crystal  symmetry  functional  remark  result
Sr$_{2}$Pd$_{4}$Sn$_{3}$Sb  P$\bar{4}$m2  r2SCAN meta-GGA  -  density 7.64 g/cm³
Ca$_{2}$Pt$_{2}$Al$_{3}$  C2/m  r2SCAN meta-GGA  -  electrons per atom (filled shells, Pt 5d) 9.2; band centre from the Fermi level (filled shells, Pt 5d) -3.93 eV; electrons per atom (filled shells, Al 3p) 2.5; band centre from the Fermi level (filled shells, Al 3p) -3.15 eV
C$_{14}$H$_{10}$CdO$_{6}$  P2/c  r2SCAN+rVV10  -  energy above hull 184 meV/atom; cohesive energy 5.25 eV/atom; density 2.08 g/cm³
RbTlGeSeS2  C2/m  r2SCAN+rVV10  -  field gradient Vzz (Rb) 2.77 ×10²¹ V/m²; field gradient's asymmetry (Rb) 0.41; quadrupole coupling size (Rb) 8.93 MHz; highest NQR line (Rb) 4.59 MHz; field gradient Vzz (Tl) -7.48 ×10²¹ V/m²; field gradient's asymmetry (Tl) 0.46
CaAuGa$_{3}$  Cmcm  r2SCAN meta-GGA  -  reflectance (450 nm) 53 %; reflectance (550 nm) 56 %; reflectance (633 nm) 56 %; reflectance (650 nm) 57 %
Cu$_{2}$Au$_{2}$Bi  P4/mbm  r2SCAN meta-GGA  -  mean Bader basin volume (Cu) 12.0 Å³; mean Bader basin volume (Au) 20.6 Å³; mean Bader basin volume (Bi) 21.9 Å³
CrCmTeO$_{6}$  P$\bar{3}$1c  r2SCAN+U  -  energy above hull 0.0 meV/atom; density 7.47 g/cm³; net moment 4 μB per formula unit; formation energy with spin-orbit coupling -2.303 eV/atom
Sc$_{4}$Cu$_{2}$AgAl  R$\bar{3}$m  r2SCAN meta-GGA  -  shear modulus 38.7 GPa; Young's modulus 101 GPa; Poisson ratio 0.31; density 4.98 g/cm³; hydrostatic bulk modulus 89.4 GPa; universal anisotropy index 1.1
CaMg$_{2}$In$_{8}$  C2/m  r2SCAN meta-GGA  -  bulk modulus 43 GPa
TbCr3(BO3)4  R32  HSE06 hybrid DFT  4f levels left out  theoretical least direct gap 4.89 eV
Hf$_{3}$CP$_{2}$  P$\bar{3}$m1  r2SCAN meta-GGA  -  colour CIELAB (L*) 65; colour CIELAB (a*) 3; colour CIELAB (b*) -3; colour CIELAB (C*) 4
Ba$_{5}$Al  P4/mmm  r2SCAN meta-GGA  -  mean Bader basin volume (Ba) 57.2 Å³; mean Bader basin volume (Al) 51.6 Å³
Ca$_{6}$Cu$_{2}$Al  Immm  r2SCAN meta-GGA  -  interband ε2 (3 eV) 4.4; interband ε2 (5 eV) 3.0
NaFeAmWO6  P21  r2SCAN+U  -  field gradient Vzz (Na) 0.70 ×10²¹ V/m²; field gradient's asymmetry (Na) 0.89; quadrupole coupling size (Na) 1.76 MHz; highest NQR line (Na) 0.990 MHz; field gradient Vzz (Fe) 17.7 ×10²¹ V/m²; field gradient's asymmetry (Fe) 0.12
Au$_{6}$ZnSn$_{2}$  Cmmm  r2SCAN meta-GGA  -  field gradient Vzz (Zn) 7.66 ×10²¹ V/m²; field gradient's asymmetry (Zn) 0.52; quadrupole coupling size (Zn) 22.6 MHz; highest NQR line (Zn) 6.46 MHz; field gradient Vzz (Sn) -6.83 ×10²¹ V/m²; field gradient's asymmetry (Sn) 0.41
Yb$_{2}$OS$_{2}$  P2$_{1}$/c  r2SCAN meta-GGA  -  electrons per atom (filled shells, Yb 5d) 1.6; band centre from the Fermi level (filled shells, Yb 5d) -3.89 eV; electrons per atom (filled shells, Yb 4f) 13.2; band centre from the Fermi level (filled shells, Yb 4f) -1.77 eV; electrons per atom (filled shells, O 2p) 4.9; band centre from the Fermi level (filled shells, O 2p) -3.28 eV